| Formula | Symmetry | Case | Theory | Remark | Result |
|---|---|---|---|---|---|
| ordered Hf0.5Zr0.5O2 | Pc, monoclinic | complex formed by substitutional F on the O site and substitutional Ta on the Hf site, ferroelectric orthorhombic phase with alternating (001) planes of Hf and Zr, q = -2, at the O site neighboring 2 Hf at 2.13–2.25 Å and 2 Zr at 2.13–2.26 Å | DFT-r2SCAN | - | avg. Bader charge (2 O sites, 1.8 Å from defect center) -1.32 e; Q_O (Bader, single atom at r = 2.5 Å from the defect centre) -1.30 e; Q_O (Bader, single atom at r = 2.6 Å from the defect centre) -1.33 e; Q_O (Bader, single atom at r = 2.7 Å from the defect centre) -1.30 e; Q_Hf (Bader, single atom at r = 2.8 Å from the defect centre) 2.66 e; Q_Zr (Bader, single atom at r = 2.8 Å from the defect centre) 2.66 e |
| m-HfO2 | - | complex formed by substitutional W on the Hf site and substitutional Y on the Hf site, charge state +1 | DFT-r2SCAN | - | Q_O (Bader, single atom at r = 1.2 Å from the defect centre) -1.22 e; Q_O (Bader, single atom at r = 1.3 Å from the defect centre) -1.15 e; Q_O (Bader, single atom at r = 2.4 Å from the defect centre) -1.16 e; avg. Bader charge (2 O sites, 2.6 Å from defect center) -1.31 e; Q_O (Bader, single atom at r = 2.7 Å from the defect centre) -1.35 e; partial charge q from Bader analysis of one O atom 3.1 Å away from the defect center, the lower in signed value of 2 types there -1.37 e |
| clean hexagonal La2O3(0001) | - | surface O atom (bonded to 3 La, and to N of the adsorbate; 0.6 Å above the adsorbate-free surface's top heavy atom) beside reacted NF3 (split into NO (with O from the slab, on La and O) and 3 × F (on La)), adsorption density 0.83 nm⁻² | r2SCAN on r2SCAN+rVV10 geometries | other products may be lower | net Bader charge of the oxygen atom in the ground state -0.83 e |
| bare β-Ga2O3(010) | - | O atom (bonded to C, and to Ga of the surface; accepting an H bond from O) of intact adsorbed hexafluoroacetylacetone (enol), coverage 0.73 per nm² | r2SCAN on r2SCAN+rVV10 geometries | the surface is metastable, as it has a lower form; at best metastable, as a reacted form is lower; a bond of the surface opens | net Bader charge of the oxygen atom in the ground state -1.18 e; atoms-in-molecules (AIM) charge on O with the core vacancy present and its charge counted -0.69 e; adsorbate's uptake of Bader electrons in response to core ionisation (overstates the charge transfer) 0.32 |
| SiO2(101) (α-cristobalite, single SiOH: 4.9 nm⁻²) | - | O atom (in C4H10AlO3; bonded to O and Al; accepting an H bond from O) of the adsorbed product of the step O-AlEt2* + O3 → O-AlEt(OOOEt)* (earlier: AlEt3 monomer binds at O-H and loses Et as C2H6), adsorption density 0.61 nm⁻² | r2SCAN on r2SCAN+rVV10 geometries | the product may have lower forms | net Bader charge of the oxygen atom in the ground state -0.80 e; atoms-in-molecules (AIM) charge on O with the core vacancy present and its charge counted -0.46 e; adsorbate's uptake of Bader electrons in response to core ionisation (overstates the charge transfer) 0.13 |